{"formula": "F_O in amorphous In-Ga-Zn-O (In:Ga:Zn = 2:3:1)", "case": "in place of an O atom that was bonded to two Ga (1.86, 2.06 Å) and two In (2.20, 2.23 Å)", "xc": "DD-PBE0", "remark": "a learned potential made the glass; not checked against measurements; one site in one model", "reaction energy of filling the O vacancy (negative if favourable) (from ½F2, charge 0 when empty and +1 when filled, Fermi level at the conduction band minimum) [eV]": -3.74, "reaction energy of filling the O vacancy (negative if favourable) (from ½F2, charge +2 when empty and +1 when filled, Fermi level at the conduction band minimum) [eV]": -5.06}
{"formula": "silicon(IV) oxide", "sg": "No. 152", "case": "cleavage along the (0001) plane, alpha-quartz lattice, cleavage through a 0.54 Å gap between atomic planes, exposing oxygen on both faces", "xc": "DFT-r2SCAN", "rigid separation energy (at a rigid opening of 1.05 Å) [J/m²]": 4.731, "rigid separation energy (at a rigid opening of 1.4 Å) [J/m²]": 5.788, "rigid separation energy (at a rigid opening of 1.9 Å) [J/m²]": 6.546, "rigid separation energy (at a rigid opening of 2.6 Å) [J/m²]": 6.898, "rigid separation energy (at a rigid opening of 3.6 Å) [J/m²]": 7.017, "rigid separation energy (rigidly separated, far apart) [J/m²]": 7.045}